Calculated properties

Formula; Symmetry; System; Method; Remark; Result
slab model of the monoclinic Hf0.5Zr0.5O2 (-111) surface (P21/c, free-standing, 5 cation layers); -; Hf and Zr planes interleaved one by one, 2×1 periodic cell, both faces bare; one-shot HSE06 on r²SCAN+rVV10 orbitals and geometries; not checked against measurements; "surface energy (mean of both faces) 1.08 J/m²; energy relative to the bulk monoclinic (P21/c) phase 297.3 meV per cation"
slab model of the monoclinic ZrO2 (-101) surface (P21/c, free-standing, 8 cation layers); -; H2O adsorbed on both faces, 3 per 35 Å² on each; PBEsol on r²SCAN+rVV10 geometries; the same calculation in r2SCAN+rVV10 missed its lab check; "surface energy (mean of both faces, relative to the crystal and free H2O at 0 K) -0.36 J/m²; energy change from the bare film (per H2O taken up, negative if favorable) -1.256 eV"
Rh2Si; #62; (110) face, outer planes as cut: Rh/Rh/Rh/Rh at depths of 0.0/0.4/0.6/1.0 Å, axes: 5.5 × 3.9 × 7.4 Å; r²SCAN+rVV10//rev-vdW-DF2; not checked against measurements; surface energy (at mid-range chemical potentials) 2.96 J/m²
WSi2; I4/mmm; (001) surface, outer planes as cut: Si/W/Si/Si at depths of 0.0/1.3/2.6/3.9 Å, axes: 3.2 × 3.2 × 7.9 Å; RPBE//rev-vdW-DF2; not checked against measurements; surface energy 2.36 J/m²
freestanding (011)-oriented antipolar Pbca HfO2 thin film with a thickness of 12 cation layers; -; Miller indices referred to a 10.0 × 5.2 × 5.0 Å cell, clean surface; one-shot HSE06 on r²SCAN+rVV10 orbitals and geometries; not checked against measurements; "surface energy (mean of both faces) 1.76 J/m²; energy relative to the bulk monoclinic (P21/c) phase 389.1 meV per cation; energy of the crystal that it was cut from relative to the bulk monoclinic (P21/c) phase 56.9 meV per cation"
a free-standing (10-10) film of 12 cation layers cut from α (corundum, R-3c) Al2O3; -; indexed on a 4.8 × 4.8 × 13.0 Å cell, with 2 × (O added as a peroxide) on each face per 62 Å² cell; r²SCAN on r²SCAN+rVV10 geometries; not checked against measurements; "surface energy (mean of both faces, relative to the crystal and free O2 at 0 K) 2.24 J/m²; energy relative to the bulk α (corundum, R-3c) phase and free O2 at 0 K 358.9 meV per cation; energy change from the bare film (per O added as a peroxide, taking up O2, negative if favorable) -0.305 eV; magnitude of the difference between its faces' vacuum levels 0.00 eV"
PtSi; Pnma; (011) surface, outer planes as cut: Pt2/Si2/Si2/Pt2 at depths of 0.0/0.9/1.9/2.7 Å, axes: 5.7 × 3.6 × 6.0 Å; rev-vdW-DF2; not checked against measurements; surface energy 1.93 J/m²
titanium monosilicide; #62; (101) face, outer planes as cut: Si/TiSi/Ti/Ti at depths of 0.0/0.4/1.4/1.8 Å, axes: 6.5 × 3.6 × 5.0 Å; r²SCAN+rVV10//rev-vdW-DF2; not checked against measurements; surface energy 2.76 J/m²
ruthenium monosilicide; #221; (110) face; r²SCAN+rVV10//rev-vdW-DF2; not checked against measurements; surface energy 2.06 J/m²
niobium disilicide; #181; (10-10) face, outer planes as cut: Si/Nb2/Si/Si2 at depths of 0.0/0.8/1.5/2.2 Å; r²SCAN+rVV10//rev-vdW-DF2; not checked against measurements; surface energy (at mid-range chemical potentials) 2.88 J/m²
free-standing (110) film of 10 cation layers cut from zinc blende (F-43m) AlN; -; 2×2 slab supercell, top and bottom each binding 5 H2O per 54 Å² cell, (hkl) in the 4.4 × 4.4 × 4.4 Å setting; one-shot HSE06 on r²SCAN+rVV10 orbitals and geometries; the same calculation in r2SCAN+rVV10 missed its lab check; "surface energy (mean of both faces, relative to the crystal and free H2O at 0 K) -1.38 J/m²; energy change from the bare film (per H2O taken up, negative if favorable) -2.583 eV"
free-standing rs-MgO(210) (bulk space group Fm-3m, thickness of 16 cation layers); -; uncovered surfaces; one-shot HSE06 on r²SCAN+rVV10 orbitals and geometries; not checked against measurements; "surface energy (mean of both faces) 1.74 J/m²; energy relative to the bulk rock salt (Fm-3m) phase 265.8 meV per cation"
freestanding (10-10)-oriented film of wurtzite GaN (P63mc, 4 cation layers thick); -; uncovered surfaces; r²SCAN+rVV10; not checked against measurements; "surface energy (mean of both faces) 2.09 J/m²; energy relative to the bulk wurtzite (P63mc) phase 538.2 meV per cation; magnitude of the difference between its faces' vacuum levels 0.00 eV"
nickel disilicide; -; (331) face, CaF₂ structure, non-reconstructed, cut off-axis from (111), complete Si–Ni–Si sandwich atop each terrace, step-edge termination of minimum PBEsol energy midway between the Si-rich and Ni-rich limits, fewest neighbors on Ni (6), no excess of either element; GGA-PBEsol; not checked against measurements; surface energy 1.35 J/m²
isolated slab of 6 cation layers cleaved from bulk rutile TiO2 (P42/mnm) along the (100) plane; -; double-sided adsorption, 3 NH3 per side per (2×2) cell of 54 Å²; r²SCAN+rVV10; not checked against measurements; surface energy (mean of both faces, relative to the crystal and free NH3 at 0 K) 0.12 J/m²
CuAl; #12; (310) face, outer planes as cut: Al/Cu/Cu/Al2 at depths of 0.0/0.2/0.5/0.9 Å, axes: 12.1 × 4.1 × 6.9 Å; r²SCAN+rVV10//rev-vdW-DF2; not checked against measurements; surface energy (at mid-range chemical potentials) 1.84 J/m²
molybdenum; #229; (7 7 -2) face, stepped surface with (110) terraces, unreconstructed; r²SCAN+rVV10 on rescaled PBEsol geometries; not checked against measurements; surface energy 3.57 J/m²
PdAl; #198; (201) face, outer planes as cut: Al/Al/Al/Pd at depths of 0.0/0.4/0.7/0.9 Å; rev-vdW-DF2; not checked against measurements; "surface energy (at mid-range chemical potentials) 1.78 J/m²; surface energy (Al-poor limit) 1.91 J/m²; surface energy (Al-rich limit) 1.64 J/m²"
niobium trialuminide; #139; (100) face, axes: 3.8 × 3.8 × 8.6 Å; rev-vdW-DF2; not checked against measurements; surface energy 2.15 J/m²